DFT results

Within r²SCAN+rVV10, a Si atom (in H9NSi3; bonded to 3 H and N) of reacted trisilylamine (rearranged) on bare TiN(100) surface (coverage 0.86 × 10¹⁴ cm⁻²) (remark: other products may be lower) is found to have a smallest bond length d(Si–H) of 1.48 Å, a maximum Si–H bond length of 1.51 Å, a Si–N bond length of 1.73 Å and a Δz above the uppermost heavy atom of the adsorbate-free surface of 3.0 Å.

Within r²SCAN+rVV10, a Si atom (bonded to 3 H and Cl, and to Si of the surface) of intact adsorbed SiH3Cl on bare NiSi(010), in the setting Pnma, whose b is the shortest axis (coverage 0.89 per nm²) (remark: the thin slab distorts; the surface is metastable, as it has a lower form; partly dissociated, with a bond stretched by over 18%; at best metastable, as a reacted form is lower) is found to have a smallest bond length d(Si–H) of 1.48 Å, a maximum Si–H bond length of 1.65 Å, a Si–Cl bond length of 2.48 Å, a d(Si–Si) to the surface of 2.34 Å and a Δz above the uppermost heavy atom of the adsorbate-free surface of 1.8 Å.

A Si atom (in SiH3; bonded to 3 H, and to 3 Cu of the surface) of the adsorbed product of the step SiH4 → SiH3* + H* on bare Cu(111) slab (coverage 1.14 × 10¹⁴ cm⁻²) was studied in r²SCAN+rVV10 (remark: the product may have lower forms), where its smallest bond length d(Si–H) equals 1.49 Å, its maximum Si–H bond length equals 1.57 Å, its smallest r(Si–Cu) to a substrate atom equals 2.39 Å, its longest adsorbate–surface Si–Cu bond equals 2.50 Å and its Δz above the uppermost heavy atom of the adsorbate-free surface equals 2.0 Å.

Within r²SCAN+rVV10, a Si atom (in SiH2; bonded to 2 H, and to O and Al of the surface) of reacted SiH2 (turned into H3OSi (with OH from the slab, on Al)) on amorphous Al2O3 with 7.2 OH per nm² (coverage 0.90 per nm²) (remark: one small patch, and a learned potential made the glass; the surface is metastable, as it has a lower form; other products may be lower) is found to have a smallest bond length d(Si–H) of 1.49 Å, a maximum Si–H bond length of 1.51 Å, a Si–O bond length to the surface of 1.70 Å, a Si–Al bond length to the surface of 2.46 Å and a Δz above the uppermost heavy atom of the adsorbate-free surface of 0.0 Å.

A Si atom (in SiH2; bonded to 2 H, and to 2 O and Zr of the surface) of reacted SiH2I2 (split into SiH2 (on O and Zr), I (on Zr) and I (with no bond to the surface)) on surface-hydroxylated m-ZrO2(-111) (4.5 OH_br/nm²) (coverage 0.75 × 10¹⁴ cm⁻²) was studied in r²SCAN+rVV10 (remark: other products may be lower), where its smallest bond length d(Si–H) equals 1.47 Å, its maximum Si–H bond length equals 1.51 Å, its smallest r(Si–O) to a substrate atom equals 1.64 Å, its longest adsorbate–surface Si–O bond equals 1.66 Å, its Si–Zr bond length to the surface equals 3.07 Å and its Δz above the uppermost heavy atom of the adsorbate-free surface equals 0.8 Å.

Within r²SCAN+rVV10, a Si atom (in SiH2; bonded to 2 H, and to N of the surface) of the adsorbed product of the step N-SiH3* + H → N-SiH2* + H2 (earlier: SiH3(NiPr2) binds at N-H and loses NiPr2 as HNiPr2) on (0001) face of beta-Si3N4 bearing 6.0 NH2 and 6.0 NH species per square nanometre (coverage 0.67 × 10¹⁴ cm⁻²) (remark: the product may have lower forms) is found to have a smallest bond length d(Si–H) of 1.49 Å, a maximum Si–H bond length of 1.50 Å, a Si–N bond length to the surface of 1.71 Å and a Δz above the uppermost heavy atom of the adsorbate-free surface of 1.5 Å.

Within r²SCAN+rVV10, a Si atom (in SiH3; bonded to 3 H, and to 3 Mo of the surface) of the adsorbed product of the step SiH4 → SiH3* + H* on bare Mo(110) slab (coverage 0.89 × 10¹⁴ cm⁻²) (remark: the product may have lower forms) is found to have a smallest bond length d(Si–H) of 1.48 Å, a maximum Si–H bond length of 1.71 Å, a smallest r(Si–Mo) to a substrate atom of 2.52 Å, a longest adsorbate–surface Si–Mo bond of 2.55 Å and a Δz above the uppermost heavy atom of the adsorbate-free surface of 1.9 Å.

A Si atom (in H8NSi3; bonded to 2 H and N, and to O of the surface) of reacted trisilylamine (split into H8NSi3 (on O and Zn) and H (on Ga)) on clean surface of InGaZnO4 in the amorphous phase (coverage 0.86 × 10¹⁴ cm⁻²) was studied in r²SCAN+rVV10 (remark: one small patch, and a learned potential made the glass; other products may be lower), where its smallest bond length d(Si–H) equals 1.48 Å, its maximum Si–H bond length equals 1.49 Å, its Si–N bond length equals 1.82 Å, its Si–O bond length to the surface equals 1.59 Å and its Δz above the uppermost heavy atom of the adsorbate-free surface equals 1.2 Å.

A Si atom (in C6H16NSi; bonded to 2 H and N, and to O of the surface) of reacted SiH3(NiPr2) (split into C6H16NSi (on O) and H (on Si)) on dried amorphous SiO2 substrate with exposed, strained silicon sites and 1.4 × 10¹⁴ free OH groups per cm² (coverage 0.69 × 10¹⁴ cm⁻²) was studied in r²SCAN+rVV10 (remark: one small patch, and a learned potential made the glass; the surface is metastable, as it has a lower form; other products may be lower), where its smallest bond length d(Si–H) equals 1.48 Å, its maximum Si–H bond length equals 1.50 Å, its Si–N bond length equals 1.69 Å, its Si–O bond length to the surface equals 1.64 Å and its Δz above the uppermost heavy atom of the adsorbate-free surface equals -0.2 Å.